Calculated properties

Within binary-encounter-Bethe (BEB) theory on G0W0 levels//ωB97X-D3(BJ), gaseous SeOF (name: fluorooxoselenium) (remark: this method missed its lab check) is found to have a peak total electron-impact ionization cross section of 6.14 Å².
Within binary-encounter-Bethe (BEB) theory on G0W0 levels//ωB97X-D3(BJ), gaseous IrCp(py) (name: (cyclopentadienyl)(pyridine)iridium) (remark: not checked against measurements) is found to have a peak total electron-impact ionization cross section of 34.0 Å² and an electron energy at the peak of the ionization cross section of 71 eV.
gaseous SnMe2(NH2) (name: amidodimethyltin) was studied in binary-encounter-Bethe (BEB) theory on G0W0 levels//ωB97X-D3(BJ) (remark: this method missed its lab check), where its peak total electron-impact ionization cross section equals 14.1 Å².
gaseous Mo(PH3) (name: (phosphine)molybdenum) was studied in binary-encounter-Bethe (BEB) theory on G0W0 levels//ωB97X-D3(BJ) (remark: not checked against measurements; a species has a lower, rearranged form), where its peak total electron-impact ionization cross section equals 13.3 Å² and its electron energy at the peak of the ionization cross section equals 54 eV.
Within binary-encounter-Bethe (BEB) theory on G0W0 levels//ωB97X-D3(BJ), gaseous ZnMe(StBu) (name: (tert-butanethiolato)(methyl)zinc) (remark: this method missed its lab check) is found to have a peak total electron-impact ionization cross section of 22.0 Å².
Within binary-encounter-Bethe (BEB) theory on G0W0 levels//ωB97X-D3(BJ), gaseous CoOF2 (name: difluorooxocobalt) (remark: not checked against measurements) is found to have a peak total electron-impact ionization cross section of 7.01 Å² and an electron energy at the peak of the ionization cross section of 122 eV.
gaseous MgFCl (name: chlorofluoromagnesium) was studied in binary-encounter-Bethe (BEB) theory on G0W0 levels//ωB97X-D3(BJ) (remark: this method missed its lab check), where its peak total electron-impact ionization cross section equals 6.99 Å².
Within binary-encounter-Bethe (BEB) theory on G0W0 levels//ωB97X-D3(BJ), gaseous GeFCl2 (name: dichlorofluorogermyl radical) (remark: this method missed its lab check) is found to have a peak total electron-impact ionization cross section of 10.5 Å².
Within binary-encounter-Bethe (BEB) theory on Hartree-Fock orbitals with an ωB97M-V threshold, gaseous Ru(vtms)(CO)4 (name: tetracarbonyl(vinyltrimethylsilane)ruthenium) (remark: not checked against measurements) is found to have a peak total electron-impact ionization cross section of 30.9 Å² and an electron energy at the peak of the ionization cross section of 82 eV.
Within binary-encounter-Bethe (BEB) theory on Hartree-Fock orbitals with an ωB97M-V threshold, gaseous Si(OEt)2 (name: diethoxosilicon) (remark: this method missed its lab check) is found to have a peak total electron-impact ionization cross section of 16.2 Å².
gaseous GaF3(py) (name: trifluoro(pyridine)gallium) was studied in binary-encounter-Bethe (BEB) theory on G0W0 levels//ωB97X-D3(BJ) (remark: this method missed its lab check), where its peak total electron-impact ionization cross section equals 18.1 Å².
gaseous Ni(MeCp)F (name: fluoro(methylcyclopentadienyl)nickel) was studied in binary-encounter-Bethe (BEB) theory on G0W0 levels//ωB97X-D3(BJ) (remark: not checked against measurements), where its peak total electron-impact ionization cross section equals 18.2 Å² and its electron energy at the peak of the ionization cross section equals 89 eV.
Within binary-encounter-Bethe (BEB) theory on G0W0 levels//ωB97X-D3(BJ), gaseous MoFCl3 (name: trichlorofluoromolybdenum) (remark: not checked against measurements) is found to have a peak total electron-impact ionization cross section of 15.7 Å² and an electron energy at the peak of the ionization cross section of 76 eV.
gaseous Cu(OH)(dmap) (name: (1-dimethylamino-2-propoxo)(hydroxo)copper) was studied in binary-encounter-Bethe (BEB) theory on G0W0 levels//ωB97X-D3(BJ) (remark: not checked against measurements), where its peak total electron-impact ionization cross section equals 22.5 Å² and its electron energy at the peak of the ionization cross section equals 92 eV.
gaseous TiMeCl2 (name: dichloro(methyl)titanium) was studied in binary-encounter-Bethe (BEB) theory on G0W0 levels//ωB97X-D3(BJ) (remark: not checked against measurements), where its peak total electron-impact ionization cross section equals 13.8 Å² and its electron energy at the peak of the ionization cross section equals 70 eV.
gaseous InH3(OMe2) (name: (dimethyl ether)trihydridoindium) was studied in binary-encounter-Bethe (BEB) theory on Hartree-Fock orbitals with an ωB97M-V threshold (remark: this method missed its lab check), where its peak total electron-impact ionization cross section equals 12.4 Å².
gaseous Mo(CO)2(PMe3) (name: dicarbonyl(trimethylphosphine)molybdenum) was studied in binary-encounter-Bethe (BEB) theory on G0W0 levels//ωB97X-D3(BJ) (remark: not checked against measurements), where its peak total electron-impact ionization cross section equals 28.4 Å² and its electron energy at the peak of the ionization cross section equals 70 eV.
gaseous NbPhF4 (name: tetrafluoro(phenyl)niobium) was studied in binary-encounter-Bethe (BEB) theory on Hartree-Fock orbitals with an ωB97M-V threshold (remark: not checked against measurements), where its peak total electron-impact ionization cross section equals 18.1 Å² and its electron energy at the peak of the ionization cross section equals 93 eV.
Within binary-encounter-Bethe (BEB) theory on Hartree-Fock orbitals with an ωB97M-V threshold, gaseous ZnEt(iPr) (name: ethyl(isopropyl)zinc) (remark: this method missed its lab check) is found to have a peak total electron-impact ionization cross section of 16.8 Å².
Within binary-encounter-Bethe (BEB) theory on G0W0 levels//ωB97X-D3(BJ), gaseous ZrEt (name: ethylzirconium) (remark: not checked against measurements; a ground state's spin is unsure) is found to have a peak total electron-impact ionization cross section of 13.9 Å² and an electron energy at the peak of the ionization cross section of 56 eV.
gaseous HfCpMe2 (name: (cyclopentadienyl)dimethylhafnium) was studied in binary-encounter-Bethe (BEB) theory on G0W0 levels//ωB97X-D3(BJ) (remark: not checked against measurements), where its peak total electron-impact ionization cross section equals 24.7 Å² and its electron energy at the peak of the ionization cross section equals 67 eV.
gaseous CH2Cl (name: chloromethyl radical) was studied in binary-encounter-Bethe (BEB) theory on G0W0 levels//ωB97X-D3(BJ) (remark: this method missed its lab check), where its peak total electron-impact ionization cross section equals 6.29 Å².
gaseous InMe2(NCO) (name: (isocyanato)dimethylindium) was studied in binary-encounter-Bethe (BEB) theory on G0W0 levels//ωB97X-D3(BJ) (remark: this method missed its lab check), where its peak total electron-impact ionization cross section equals 15.4 Å².
Within binary-encounter-Bethe (BEB) theory on Hartree-Fock orbitals with an ωB97M-V threshold, gaseous SiF3(NEtMe) (name: (ethylmethylamino)trifluorosilane) (remark: this method missed its lab check) is found to have a peak total electron-impact ionization cross section of 14.1 Å².
Within binary-encounter-Bethe (BEB) theory on G0W0 levels//ωB97X-D3(BJ), gaseous MoH2F2 (name: difluorodihydridomolybdenum) (remark: not checked against measurements; a ground state's spin is unsure) is found to have a peak total electron-impact ionization cross section of 8.12 Å² and an electron energy at the peak of the ionization cross section of 91 eV.
gaseous SiN (name: silicon mononitride) was studied in binary-encounter-Bethe (BEB) theory on G0W0 levels//ωB97X-D3(BJ) (remark: this method missed its lab check), where its peak total electron-impact ionization cross section equals 5.40 Å².
Within binary-encounter-Bethe (BEB) theory on G0W0 levels//ωB97X-D3(BJ), gaseous Mo(O2CH)3 (name: tris(formato)molybdenum) (remark: not checked against measurements) is found to have a peak total electron-impact ionization cross section of 20.1 Å² and an electron energy at the peak of the ionization cross section of 92 eV.
gaseous BEt3 (name: triethylborane) was studied in binary-encounter-Bethe (BEB) theory on Hartree-Fock orbitals with an ωB97M-V threshold (remark: this method missed its lab check), where its peak total electron-impact ionization cross section equals 18.9 Å².
Within binary-encounter-Bethe (BEB) theory on Hartree-Fock orbitals with an ωB97M-V threshold, gaseous ZnH(SMe) (name: hydrido(methanethiolato)zinc) (remark: this method missed its lab check) is found to have a peak total electron-impact ionization cross section of 9.97 Å².
gaseous Ga(NH2)3 (name: triamidogallium) was studied in binary-encounter-Bethe (BEB) theory on Hartree-Fock orbitals with an ωB97M-V threshold (remark: this method missed its lab check), where its peak total electron-impact ionization cross section equals 10.4 Å².
gaseous RhCp(C2Me2) (name: (2-butyne)(cyclopentadienyl)rhodium) was studied in binary-encounter-Bethe (BEB) theory on G0W0 levels//ωB97X-D3(BJ) (remark: not checked against measurements), where its peak total electron-impact ionization cross section equals 30.8 Å² and its electron energy at the peak of the ionization cross section equals 71 eV.
Within binary-encounter-Bethe (BEB) theory on G0W0 levels//ωB97X-D3(BJ), gaseous ZnMe(OEt) (name: ethoxo(methyl)zinc) (remark: this method missed its lab check) is found to have a peak total electron-impact ionization cross section of 13.7 Å².